We ran PBEsol on the Mn-containing symmetric tilt CSL boundary Σ13 (510)[001] in fcc-Cu (segregant areal density 1.02 nm^-2) (remark: the same calculation in r2SCAN missed its lab check) and found that its segregation energy from its most stable site in bulk Cu (negative if bound) (most stable site) is -0.41 eV.